Calculated properties

Task: estimate the LAK on r2SCAN geometries result for an In atom (neighbours O at 2.15, 2.16, 2.20, 2.21, 2.26 and 2.35 Å; nearest metal Zn at 3.16 Å; 5.27 Å from the defect) at an O vacancy (charge +1; the missing O was bonded to 2 In and 2 Zn; nearest metals Zn at 1.9 Å, In at 2.1 Å, In at 2.4 Å, Ga at 3.0 Å and Zn at 3.4 Å) in am-InGaZnO4 (remark: not checked against measurements; a learned potential made the glass; it may ionize in a larger cell; the isotropic part lacks core polarization; this form is never the stable one in HSE06).
Answer: isotropic ¹¹⁵In hyperfine coupling 68.7 MHz, principal ¹¹⁵In hyperfine value (smallest in size) 67.9 MHz, principal ¹¹⁵In hyperfine value (middle in size) 68.1 MHz and principal ¹¹⁵In hyperfine value (largest in size) 70.1 MHz